crystal; space group; system; method; remark; result
tetragonal Sn2TiMnGd; I-4m2, No. 119; -; MACE-MPA-0 (machine-learned potential); not the ground state; volume 22.2 Å³ per atom
layered LiCrO2; R-3m; -0.8% uniaxial strain along [0001]; HSE03; not the ground state; calculated band gap 3.80 eV
ZrTiV2Pd12; I4/mmm; -; r2SCAN-L; doubtful: it includes the strain energy of another functional's geometry; formation energy -0.43 eV per atom
tetragonal Al3PtRu2; P4/mmm, No. 123; at 10 GPa; PBEsol+DMFT; -; calculated band gap 0.00 eV